{"compound": "HfSiO₄", "space_group": "I4₁/amd", "system": "Al–H defect pair (Al(Si)–Hᵢ), charge -1, spin 1/2, about C1 symmetry, nucleus: Hf with 8 O at 2.11 to 2.27 Å, 4.17 Å from the atom with the most spin", "method": "HSE06 hybrid DFT", "remark": "this charge is never the stable one; the isotropic part lacks core polarization", "¹⁷⁷Hf isotropic hyperfine parameter a_iso [MHz]": 11.6, "¹⁷⁷Hf anisotropic hyperfine parameter b (A∥ = a + 2b) [MHz]": 0.86}
{"compound": "β-Si₃N₄(0001) with NH₂ and NH coverages of 6.0 and 6.0 nm⁻²", "system": "etch step (*N)2(*NH)SiF + HF(g) → (*N)2SiF2···*NH2 (HF adding across the Si-N back bond (to *NH); biaxially strained by -2%), computational cell spanning 1.44 nm² in the surface plane", "method": "transition-state theory on r2SCAN+rVV10", "remark": "this method missed its lab check on barriers; a lower path may exist", "log₁₀[k(25 °C)/s⁻¹] for reaction from the adsorbed complex": -13.5, "log₁₀[k(250 °C)/s⁻¹] for reaction from the adsorbed complex": -2.3, "log₁₀[k(600 °C)/s⁻¹] for reaction from the adsorbed complex": 3.7}
{"compound": "zincblende GaAs", "system": "Si–vacancy defect pair (Si(Ga)–v(Ga)), ground-state configuration in each charge state", "method": "r2SCAN meta-GGA", "(-/2-) thermodynamic transition level above the valence band edge [eV]": 0.36, "pressure coefficient of ε(-1/-2) − EV [meV/GPa]": -1, "linear pressure coefficient of E_CBM − ε(-1/-2) [meV/GPa]": 111}
{"compound": "SiCl₄* → SiCl₃* + Cl* on Si-terminated C54-TiSi₂(111) with 13.2 F/nm² preadsorbed", "system": "1.36 nm² of surface per periodic cell", "method": "RPBE//rev-vdW-DF2", "remark": "the layer has a lower arrangement that the search missed; the barrier may be too high, as the path starts above the reactants' lowest state; the surface itself rearranges; counts from the reactant's rearranged layer; the top may be too high, as its layer is in a higher form than the reactant's; the search may have missed a lower arrangement of the layer; may include a further rebuilding of the surface; the layer is metastable", "transition-state level on the energy profile, with the gas-phase reactant as zero [eV]": 3.92, "ΔETS relative to the clean surface (gas-phase reference for both) [eV]": 2.79}